Simulation summary

LDA (VWN) predicts that orthorhombic IrPtRuV (space group Pmmm) has an electronic density of states near the Fermi level (within about 0.2 eV) of 0.558 states/eV per atom and an average vF of 4.721 10⁵ m/s.

DFT-HSE06 gives tetragonal Ga2Hf2La (space group I4/mmm) an electronic density of states near the Fermi level (within about 0.2 eV) of 0.788 states/eV per atom.

DFT (LDA) predicts that tetragonal InMo3 (space group P4/mmm) (in the Ta3In lattice) has an electronic density of states near the Fermi level (within about 0.2 eV) of 0.680 states/eV per atom and an average vF of 3.045 10⁵ m/s.

rev-vdW-DF2 predicts that triclinic Hf4Mg3Zr2 (space group P-1) (4 GPa) has an electronic density of states near the Fermi level (within about 0.2 eV) of 0.571 states/eV per atom.

r2SCAN+SOC predicts that orthorhombic CdCuSb2 (space group Amm2) (in the AuCuSb2 lattice) has an electronic density of states near the Fermi level (within about 0.2 eV) of 0.306 states/eV per atom and an average vF of 10.51 10⁵ m/s.

DFT-HSE06 predicts that BaRuNiAs2 (space group I-4m2) has an electronic density of states near the Fermi level (within about 0.2 eV) of 0.458 states/eV per atom, a G_Hill of 50.02 GPa, an E_Hill of 125.6 GPa, a c11 of 165.6 GPa, a c12 of 57.43 GPa and a c13 of 56.73 GPa.

LDA (VWN) predicts that trigonal Au2Ga2MgSr (space group P-3m1) has an electronic density of states near the Fermi level (within about 0.2 eV) of 0.359 states/eV per atom.

AM05 gives tetragonal AlSc3 (space group I4/mmm) (in the Sc3Ga lattice) an electronic density of states near the Fermi level (within about 0.2 eV) of 1.194 states/eV per atom and an average vF of 1.961 10⁵ m/s.